Computed values

We ran at 1550 nm, r²SCAN carried to HSE06's gap by Miller's rule on half-Heusler LiCaP (F-43m) (wavelength: 1550) and found that its largest phase-matched effective d at 1550 nm is 0.00 pm/V, its phase-matched d²/n³ at 1550 nm is 0.00 pm²/V², its powder's d at 1550 nm is 3.61 pm/V and its largest d for like polarisations at 1550 nm is 4.93 pm/V.

When KSi$_{2}$BS$_{6}$ (P1) (wavelength: 1550) is calculated with at 1550 nm, r²SCAN carried to HSE06's gap by Miller's rule, the largest phase-matched effective d at 1550 nm is 6.85 pm/V, the phase-matched d²/n³ at 1550 nm is 4.92 pm²/V², the powder's d at 1550 nm is 7.77 pm/V and the largest d for like polarisations at 1550 nm is 13.27 pm/V.